Simulation summary

Within DFT-HSE06, B replacing P in Ga3AlP4 (P-43m) (an ordered alloy) is found to have a r_min(B–Ga), charge state q = 0 of 2.12 angstrom, a boron displacement from the lattice site in the 0 charge state of 0.08 angstrom, a r_min(B–Ga), charge state q = -1 of 2.09 angstrom, a boron displacement from the lattice site in the -1 charge state of 0.09 angstrom, a r_min(B–Ga), charge state q = -2 of 2.06 angstrom and a boron displacement from the lattice site in the -2 charge state of 0.02 angstrom.